monoclinic Na4H2O2BrCl (space group Pm), uniaxially strained by -3% along [010], zero transverse strain by DFT (LDA) → energy relative to the unstrained structure 3.583 meV/atom, applied uniaxial stress (σ > 0 for tension) -2.720 GPa
trigonal AlSiCN (space group P3m1), -1.6% uniaxial strain parallel to [11-20] by PET-OMAD-S (machine-learned potential) → energy relative to the unstrained structure 3.339 meV/atom, applied uniaxial stress (σ > 0 for tension) -6.240 GPa
trigonal Ga5AlP4As2 (space group P3m1), +2% uniaxial strain parallel to [11-20] by WC → energy relative to the unstrained structure 2.903 meV/atom, applied uniaxial stress (σ > 0 for tension) 2.154 GPa
tetragonal Cs2PbCl2At2 (space group I4/mmm), +2% uniaxial strain parallel to [110] by DFT-r2SCAN → energy relative to the unstrained structure 1.249 meV/atom, applied uniaxial stress (σ > 0 for tension) 0.434 GPa